Computed values

Within ωB97X-D3(BJ), the gas-phase protolysis SiH(N(CH3)2)3 + N2H4 → Si(N(CH3)2)3(NHNH2) + H2 is found to have an activation entropy at 298 K and 1 bar relative to the separated reactants on the singlet surface of -190.1 J/(mol K) and a change in zero-point energy on going from the free reactants to the singlet transition state of -3.7 kJ mol⁻¹.
Within G0W0@ωB97X-D3(BJ)//ωB97X-D3(BJ), gaseous hmds (name: bis(trimethylsilyl)aminyl radical) (remark: not checked against measurements) is found to have a binding energy of occupied level 7, counted from the highest, with levels of like energy grouped of 11.7 eV, a binding energy of occupied level 8, counted from the highest, with levels of like energy grouped of 12.0 eV, a binding energy of occupied level 9, counted from the highest, with levels of like energy grouped of 12.2 eV, a binding energy of occupied level 10, counted from the highest, with levels of like energy grouped of 13.6 eV, a binding energy of occupied level 11, counted from the highest, with levels of like energy grouped of 13.9 eV and a binding energy of occupied level 12, counted from the highest, with levels of like energy grouped of 14.3 eV.
the reaction Ru(dmpd)2* → Ru(dmpd)* + dmpd* on Ru(0001) precovered with 1.3 dmpd per nm² (1.59 nm² cell, dmpd: 2,4-dimethylpentadienyl) was studied in harmonic transition-state theory on RPBE//rev-vdW-DF2 (remark: any barrier to entering the layer is left out; the saddle is mainly another motion than the bond's breaking; may be too fast, as any rise to the separated fragments isn't counted), where its decadic logarithm of the reactive sticking coefficient at 300 °C in the absence of blocking by the layer equals -31.4.
A surface Ni atom (bonded to 4 Si, and to Cl of the adsorbate; 0.2 Å above the adsorbate-free surface's top heavy atom) beside intact adsorbed InCl3 on bare NiSi(010), in the setting Pnma, whose b is the shortest axis (coverage 0.89 per nm²) was studied in r²SCAN on r²SCAN+rVV10 geometries (remark: the thin slab distorts; the surface is metastable, as it has a lower form; partly dissociated, with a bond stretched by over 18%; at best metastable, as a reacted form is lower), where its ground-state partial charge on Ni from Bader analysis equals -0.31 e and its net Bader charge of the core-ionized nickel atom, core-hole charge included equals 0.04 e.